r2SCAN gives a Ga atom (bonded to 4 O; 3.82 Å from the defect) at interstitial H (charge +1; as a hydroxyl; nearest metals Zn at 2.3 Å, Ga at 2.6 Å, Ga at 2.6 Å, Zn at 2.6 Å and Zn at 2.7 Å) in Ga-Zn-O in the amorphous phase (Ga:Zn at. ratio 1:1) (remark: not checked against measurements; a learned potential made the glass; without the cell's charged background, about 0.2 eV higher per unit of positive charge; with the core hole its sign may differ) a Ga 1s XPS binding energy shift (initial-state approximation) referenced to the mean of all Ga sites in the defect-free film of 0.10 eV and an initial-state Ga 1s core-level shift (CLS) from the same atom's binding energy in the pristine structure of 0.07 eV.

r2SCAN predicts that a Ga atom (bonded to 5 O; 2.48 Å from the defect) at an O vacancy (charge +2; the missing O was bonded to 3 Ga; nearest metals Ga at 2.2 Å, Ga at 2.5 Å, Ga at 2.5 Å, Ga at 3.0 Å and Ga at 3.6 Å) in amorphous Ga2O3 (remark: not checked against measurements; a learned potential made the glass; without the cell's charged background, about 0.2 eV higher per unit of positive charge; with the core hole its sign may differ) has a Ga 1s XPS binding energy shift (initial-state approximation) referenced to the mean of all Ga sites in the defect-free film of 0.01 eV and an initial-state Ga 1s core-level shift (CLS) from the same atom's binding energy in the pristine structure of -0.10 eV.

r2SCAN gives a Ga atom (bonded to 4 O; 3.03 Å from the defect) at an O vacancy holding one H (charge -1; as H on metal; the missing O was bonded to 1 Ga and 3 Zn; nearest metals Ga at 1.7 Å, Zn at 1.9 Å, Zn at 2.1 Å, Zn at 2.3 Å and Ga at 3.5 Å) in amorphous Ga-Zn oxide (Ga:Zn = 1:2) (remark: not checked against measurements; a learned potential made the glass; metals trap two of the electrons, and in HSE06 such forms are almost never as stable as charge +1; without the cell's charged background, about 0.2 eV higher per unit of positive charge; with the core hole its sign may differ) a Ga 1s XPS binding energy shift (initial-state approximation) referenced to the mean of all Ga sites in the defect-free film of -0.12 eV and an initial-state Ga 1s core-level shift (CLS) from the same atom's binding energy in the pristine structure of -0.16 eV.

r2SCAN predicts that a Ga atom (bonded to 5 O; to 4 O without the defect; 3.21 Å from the defect) at an O vacancy (charge 0; the missing O was bonded to 3 Ga; nearest metals Ga at 1.5 Å, Ga at 1.5 Å, Ga at 2.4 Å, Ga at 3.0 Å and Ga at 3.0 Å) in In-Ga-O in the amorphous phase (In:Ga at. ratio 1:2) (remark: not checked against measurements; a learned potential made the glass; with the core hole its sign may differ) has a Ga 1s XPS binding energy shift (initial-state approximation) referenced to the mean of all Ga sites in the defect-free film of -0.69 eV and an initial-state Ga 1s core-level shift (CLS) from the same atom's binding energy in the pristine structure of -0.34 eV.